r2SCAN meta-GGA gives Zn$_9$Pt$_2$Sr (space group I4$_1$/amd, #141) an average Sr Bader charge of 1.38 e, an average Pt Bader charge of -1.25 e and an average Zn Bader charge of 0.12 e.
r2SCAN meta-GGA gives Y4Cu3In (space group Pmm2) an average Y Bader charge of 1.49 e, an average Cu Bader charge of -1.48 e and an average In Bader charge of -1.53 e.
r2SCAN meta-GGA gives Fe$_4$Nb$_3$B$_7$ (space group Cmcm, #63) an average Nb Bader charge of 1.48 e, an average Fe Bader charge of 0.18 e and an average B Bader charge of -0.73 e.
r2SCAN meta-GGA predicts that Pd$_7$Zr$_3$Si$_4$ (space group C2/m, #12) has an average Zr Bader charge of 1.71 e, an average Pd Bader charge of -0.77 e and an average Si Bader charge of 0.07 e.
r2SCAN meta-GGA gives AgSbS$_2$ (silver antimony sulfide) (space group Fdd2, #43) an average Ag Bader charge of 0.48 e, an average Sb Bader charge of 1.23 e and an average S Bader charge of -0.86 e.
r2SCAN meta-GGA gives TiZrSb (space group P4/nmm, #129) an average Zr Bader charge of 1.19 e, an average Ti Bader charge of 0.75 e and an average Sb Bader charge of -1.93 e.
r2SCAN meta-GGA gives Zn$_2$Cu$_2$Pd$_5$ (space group Cm, #8) an average Pd Bader charge of -0.27 e, an average Cu Bader charge of 0.20 e and an average Zn Bader charge of 0.48 e.
r2SCAN meta-GGA gives Sc$_5$La (space group R32, #155) an average La Bader charge of -1.21 e.
r2SCAN+rVV10 predicts that CdSrRbBr$_5$ (space group C2/c, #15) has an average Rb Bader charge of 0.87 e, an average Sr Bader charge of 1.59 e, an average Cd Bader charge of 1.04 e and an average Br Bader charge of -0.70 e.
r2SCAN meta-GGA predicts that La$_3$Ge$_4$ (space group Cmcm, #63) has an average La Bader charge of 1.40 e and an average Ge Bader charge of -1.05 e.
r2SCAN meta-GGA predicts that VPdNiSe$_4$ (space group Imma, #74) has an average Ni Bader charge of 0.54 e, an average Pd Bader charge of 0.15 e, an average V Bader charge of 1.38 e and an average Se Bader charge of -0.52 e.
r2SCAN meta-GGA predicts that Sn$_2$PdBa (space group R$\bar{3}$m, #166) has an average Ba Bader charge of 1.24 e, an average Pd Bader charge of -0.83 e and an average Sn Bader charge of -0.20 e.
r2SCAN meta-GGA predicts that SnPd$_8$Mn$_2$ (space group C2/m, #12) has an average Mn Bader charge of 0.91 e, an average Pd Bader charge of -0.33 e and an average Sn Bader charge of 0.85 e.
r2SCAN+U predicts that γ-WFe$_2$O$_6$ has an average Fe Bader charge of 1.98 e, an average W Bader charge of 3.24 e and an average O Bader charge of -1.20 e.
r2SCAN meta-GGA predicts that PtPd$_2$BaAs$_2$ (space group I4/mmm, #139) has an average Ba Bader charge of 1.43 e, an average Pd Bader charge of -0.20 e, an average Pt Bader charge of -0.93 e and an average As Bader charge of -0.05 e.
r2SCAN+rVV10 predicts that InSe3 (space group P1) has an average In Bader charge of 1.12 e and an average Se Bader charge of -0.37 e.
r2SCAN meta-GGA gives SnIn$_6$Mg$_5$ (space group Immm, #71) an average Mg Bader charge of 1.41 e, an average In Bader charge of -1.06 e and an average Sn Bader charge of -0.73 e.
r2SCAN meta-GGA predicts that Zn$_2$Ca$_5$Sb (space group I4/mcm, #140) has an average Ca Bader charge of 1.25 e, an average Zn Bader charge of -1.90 e and an average Sb Bader charge of -2.45 e.
r2SCAN meta-GGA gives BiAu$_2$Er$_5$ (space group I4/mcm, #140) an average Er Bader charge of 1.36 e, an average Au Bader charge of -2.35 e and an average Bi Bader charge of -1.97 e.
r2SCAN meta-GGA predicts that AgB$_3$F$_{12}$ (space group R3c, #161) has an average Ag Bader charge of 1.61 e, an average B Bader charge of 2.52 e and an average F Bader charge of -0.76 e.
r2SCAN meta-GGA gives Ga$_5$MnSc$_3$ (space group Amm2, #38) an average Sc Bader charge of 1.48 e, an average Mn Bader charge of 0.06 e and an average Ga Bader charge of -0.90 e.
r2SCAN meta-GGA predicts that Al$_5$Ga$_2$Ca$_2$ (space group P4/mmm, #123) has an average Ca Bader charge of 1.27 e, an average Ga Bader charge of -1.65 e and an average Al Bader charge of 0.15 e.
r2SCAN meta-GGA predicts that InTi$_2$N (space group R$\bar{3}$m, #166) has an average Ti Bader charge of 1.41 e, an average In Bader charge of -0.87 e and an average N Bader charge of -1.95 e.
r2SCAN meta-GGA predicts that HfSc$_3$GeSi$_7$ (space group Pmm2, #25) has an average Sc Bader charge of 1.48 e, an average Hf Bader charge of 1.48 e, an average Ge Bader charge of -1.05 e and an average Si Bader charge of -0.69 e.
r2SCAN+rVV10 predicts that Y4SnBi3 (space group Pm-3m) has an average Y Bader charge of 1.67 e, an average Sn Bader charge of -1.70 e and an average Bi Bader charge of -1.66 e.
r2SCAN+U predicts that Co$_4$CdO$_8$ (space group C2/m, #12) has an average Cd Bader charge of 1.43 e, an average Co Bader charge of 1.59 e and an average O Bader charge of -0.97 e.
r2SCAN meta-GGA predicts that Pr$_4$O$_8$PCl (space group Pmn2$_1$, #31) has an average Pr Bader charge of 2.22 e, an average P Bader charge of 3.86 e, an average O Bader charge of -1.49 e and an average Cl Bader charge of -0.82 e.
r2SCAN meta-GGA predicts that CuIrMg$_2$ (space group P4/mmm, #123) has an average Mg Bader charge of 1.59 e, an average Ir Bader charge of -2.30 e and an average Cu Bader charge of -0.89 e.
r2SCAN+U+rVV10 gives Fr2Fe2Cl7 (space group Cm) an average Fr Bader charge of 0.90 e, an average Fe Bader charge of 1.44 e and an average Cl Bader charge of -0.67 e.
r2SCAN meta-GGA predicts that CdCaAsH (space group R$\bar{3}$m, #166) has an average Ca Bader charge of 1.49 e, an average Cd Bader charge of 0.43 e, an average As Bader charge of -1.34 e and an average H Bader charge of -0.58 e.
r2SCAN+rVV10 predicts that CrSb$_2$Se$_4$ (space group C2/m, #12) has an average Cr Bader charge of 1.13 e, an average Sb Bader charge of 0.99 e and an average Se Bader charge of -0.78 e.
r2SCAN meta-GGA predicts that La3Pd2Sn4 (space group C2/m) has an average La Bader charge of 1.45 e, an average Pd Bader charge of -0.85 e and an average Sn Bader charge of -0.66 e.